Calculated properties

Crystal & Symmetry & experiment & Method & Remark & Result \\
\hline
Co6 Ir1 Pt1 Si4 & #6 & - & PBEsol & - & theoretical density 10.46 g/cm3; mean NN distance 2.293 angstrom; lattice parameter a 5.130 angstrom; unit cell dimension b 3.732 angstrom; unit-cell parameter c 7.073 angstrom; ∠(a, c) of the conventional cell 90.30 deg \\
La4 Mg3 Sn4 Zn1 & #12 & - & r²SCAN & - & theoretical density 5.700 g/cm3; mean NN distance 3.150 angstrom; lattice parameter a 6.448 angstrom; unit cell dimension b 16.39 angstrom; unit-cell parameter c 6.445 angstrom; ∠(a, c) of the conventional cell 90.06 deg \\
Ba4 S12 Sn1 Ti3 & #107 & - & r²SCAN & - & theoretical density 4.232 g/cm3; mean NN distance 2.538 angstrom; lattice parameter a 9.661 angstrom; unit-cell parameter c 10.06 angstrom; average distance d_avg from Ti to the 6 nearest atoms 2.449 angstrom; average distance d_avg from Sn to the 6 nearest atoms 2.520 angstrom \\
Al8 Co3 Ni1 Ru4 & #139 & - & r²SCAN & - & theoretical density 7.164 g/cm3; mean NN distance 2.510 angstrom; lattice parameter a 8.178 angstrom; unit-cell parameter c 5.931 angstrom; average distance d_avg from Co to the 8 nearest atoms 2.516 angstrom; average distance d_avg from Ni to the 8 nearest atoms 2.554 angstrom \\
B4 Ba1 Ca1 F16 & #12 & - & r2SCAN+rVV10 & - & theoretical density 3.468 g/cm3; mean NN distance 1.501 angstrom; lattice parameter a 12.14 angstrom; unit cell dimension b 4.939 angstrom; unit-cell parameter c 9.220 angstrom; ∠(a, c) of the conventional cell 114.7 deg \\
Ag2 Au1 Ca3 P1 Sb2 & #38 & - & r²SCAN & - & theoretical density 6.412 g/cm3; mean NN distance 2.837 angstrom; lattice parameter a 4.457 angstrom; unit cell dimension b 12.79 angstrom; unit-cell parameter c 7.339 angstrom; average distance d_avg from Ag to the 12 nearest atoms 3.172 angstrom \\
Ca1 Lu1 O4 Y1 & #36 & - & r²SCAN & - & theoretical density 6.333 g/cm3; mean NN distance 2.229 angstrom; lattice parameter a 3.271 angstrom; unit cell dimension b 10.89 angstrom; unit-cell parameter c 10.83 angstrom; average distance d_avg from Lu to the 6 nearest atoms 2.250 angstrom \\
C6 Nb3 Ta2 Ti3 & #6 & - & r²SCAN & - & theoretical density 8.393 g/cm3; mean NN distance 2.135 angstrom; lattice parameter a 6.180 angstrom; unit cell dimension b 4.418 angstrom; unit-cell parameter c 6.204 angstrom; ∠(a, c) of the conventional cell 90.35 deg \\
Mn3FePt4Ni5 & Cm & - & r²SCAN & not the ground state & theoretical density 12.66 g/cm3; mean NN distance 2.502 angstrom; lattice parameter a 13.48 angstrom; unit cell dimension b 3.735 angstrom; unit-cell parameter c 9.508 angstrom; ∠(a, c) of the conventional cell 134.8 deg \\
BeSeO & P213 & - & HSE06 & - & theoretical density 5.073 g/cm3; mean NN distance 1.910 angstrom; lattice parameter a 5.144 angstrom; average nearest-neighbor distance for oxygen atoms 1.843 angstrom; average nearest-neighbor distance for selenium atoms 1.843 angstrom \\
Pt4 Ta1 V3 & #42 & - & r²SCAN & - & theoretical density 15.82 g/cm3; mean NN distance 2.662 angstrom; lattice parameter a 5.413 angstrom; unit cell dimension b 8.918 angstrom; unit-cell parameter c 9.691 angstrom; average distance d_avg from V to the 12 nearest atoms 2.739 angstrom \\
Ag3 Au1 Cu16 Hf4 & #215 & - & r²SCAN & - & theoretical density 11.40 g/cm3; mean NN distance 2.571 angstrom; lattice parameter a 6.897 angstrom; average distance d_avg from Au to the 16 nearest atoms 2.891 angstrom; average distance d_avg from Ag to the 16 nearest atoms 2.891 angstrom \\
Au4 Zr1 & #139 & - & r²SCAN & doubtful: a reported test of magnetic order or of stability may not show what is said of it & theoretical density 15.83 g/cm3; mean NN distance 2.876 angstrom; average distance d_avg from Zr to the 12 nearest atoms 3.018 angstrom \\
Hf3 O8 Si1 & #71 & - & r²SCAN & - & theoretical density 8.551 g/cm3; mean NN distance 1.908 angstrom; lattice parameter a 6.175 angstrom; unit cell dimension b 6.563 angstrom; unit-cell parameter c 6.627 angstrom; average distance d_avg from Hf to the 6 nearest atoms 2.070 angstrom \\
S3 Sr4 Te1 & #221 & - & PBEsol & - & theoretical density 4.069 g/cm3; mean NN distance 3.083 angstrom; lattice parameter a 6.166 angstrom; average distance d_avg from Te to the 6 nearest atoms 3.083 angstrom; average distance d_avg from S to the 6 nearest atoms 3.083 angstrom \\
Al1 As2 In3 N1 P1 & #25 & - & r²SCAN & - & theoretical density 5.173 g/cm3; mean NN distance 2.308 angstrom; lattice parameter a 3.993 angstrom; unit cell dimension b 8.042 angstrom; unit-cell parameter c 5.660 angstrom; average nearest-neighbor distance for indium atoms 2.224 angstrom \\
Ag2 Al1 Ba4 Zn1 & #25 & - & r²SCAN & - & theoretical density 4.894 g/cm3; mean NN distance 3.064 angstrom; lattice parameter a 4.767 angstrom; unit cell dimension b 5.210 angstrom; unit-cell parameter c 11.71 angstrom; average distance d_avg from Zn to the 2 nearest atoms 2.675 angstrom \\
Cr12 Fe2 Ru1 & #87 & - & r²SCAN & - & theoretical density 8.067 g/cm3; mean NN distance 2.426 angstrom; lattice parameter a 6.351 angstrom; unit-cell parameter c 8.540 angstrom; average distance d_avg from Ru to the 14 nearest atoms 2.656 angstrom; average distance d_avg from Fe to the 14 nearest atoms 2.623 angstrom \\
Cs4BaCaCl4IBr3 & Amm2 & - & HSE06 & - & theoretical density 3.332 g/cm3; mean NN distance 3.112 angstrom; lattice parameter a 8.034 angstrom; unit cell dimension b 8.035 angstrom; unit-cell parameter c 18.80 angstrom; average distance d_avg from Ca to the 6 nearest atoms 2.817 angstrom \\
Pt4 Rh3 & #69 & - & PBEsol & - & theoretical density 17.97 g/cm3; mean NN distance 2.695 angstrom; average distance d_avg from Pt to the 12 nearest atoms 2.749 angstrom \\
ScGa2InO6 & C2/c & - & r²SCAN & - & theoretical density 5.411 g/cm3; mean NN distance 1.896 angstrom; lattice parameter a 9.867 angstrom; unit cell dimension b 9.214 angstrom; unit-cell parameter c 5.426 angstrom; ∠(a, c) of the conventional cell 100.4 deg \\
Fe2Cu4AlIn7 & C2 & - & r²SCAN & - & theoretical density 7.937 g/cm3; mean NN distance 2.641 angstrom; lattice parameter a 6.301 angstrom; unit cell dimension b 12.60 angstrom; unit-cell parameter c 6.304 angstrom; ∠(a, c) of the conventional cell 90.80 deg \\
Ga2 Hf3 O2 Zr3 & #8 & - & r²SCAN & - & theoretical density 9.822 g/cm3; mean NN distance 2.376 angstrom; lattice parameter a 11.10 angstrom; unit cell dimension b 3.441 angstrom; unit-cell parameter c 8.677 angstrom; ∠(a, c) of the conventional cell 90.02 deg \\
B1 C3 Co8 & #12 & - & r²SCAN & - & theoretical density 7.848 g/cm3; mean NN distance 1.890 angstrom; lattice parameter a 8.515 angstrom; unit cell dimension b 5.791 angstrom; unit-cell parameter c 6.146 angstrom; ∠(a, c) of the conventional cell 133.6 deg \\
Au2 Ta3 & #139 & - & r²SCAN & - & theoretical density 17.73 g/cm3; mean NN distance 2.828 angstrom; average distance d_avg from Au to the 14 nearest atoms 3.024 angstrom \\
Bi4SSeTe4 & Cm & - & r2SCAN+D3(BJ) & - & theoretical density 7.504 g/cm3; mean NN distance 2.972 angstrom; lattice parameter a 20.36 angstrom; unit cell dimension b 4.294 angstrom; unit-cell parameter c 7.433 angstrom; ∠(a, c) of the conventional cell 97.05 deg \\
Be3 Mg1 Po4 & #215 & - & HSE06 & - & theoretical density 6.637 g/cm3; mean NN distance 2.599 angstrom; lattice parameter a 6.055 angstrom; average distance d_avg from Be to the 4 nearest atoms 2.572 angstrom; average distance d_avg from Mg to the 4 nearest atoms 2.784 angstrom \\
Ge1 Li2 Ra1 Te4 & #121 & - & HSE06 & - & theoretical density 5.133 g/cm3; mean NN distance 2.783 angstrom; lattice parameter a 7.616 angstrom; unit-cell parameter c 9.180 angstrom; average distance d_avg from Te to the 3 nearest atoms 2.773 angstrom \\
Cd2Hg4Zn6Te3Se9 & Fmm2 & - & r²SCAN & - & theoretical density 6.366 g/cm3; mean NN distance 2.559 angstrom; lattice parameter a 8.474 angstrom; unit cell dimension b 8.487 angstrom; unit-cell parameter c 36.46 angstrom; average distance d_avg from Se to the 4 nearest atoms 2.579 angstrom \\
titania & #15 & TiO2 (rutile, P42/mnm): density = 4.23 g/cm³ & PBEsol & - & theoretical density 2.350 g/cm3; mean NN distance 1.807 angstrom; lattice parameter a 15.76 angstrom; unit cell dimension b 5.542 angstrom; unit-cell parameter c 10.07 angstrom; ∠(a, c) of the conventional cell 129.7 deg \\
Al1 Cu2 Ga2 Sc1 & #66 & - & r²SCAN & - & theoretical density 6.109 g/cm3; mean NN distance 2.568 angstrom; lattice parameter a 5.138 angstrom; unit cell dimension b 8.939 angstrom; unit-cell parameter c 8.012 angstrom; average distance d_avg from Al to the 8 nearest atoms 2.530 angstrom \\
Ba1 Eu3 O10 Ti4 & #139 & - & PBEsol & - & theoretical density 6.725 g/cm3; mean NN distance 2.101 angstrom; lattice parameter a 5.531 angstrom; unit-cell parameter c 15.25 angstrom; average distance d_avg from Ba to the 8 nearest atoms 2.709 angstrom; average distance d_avg from Eu to the 8 nearest atoms 2.689 angstrom \\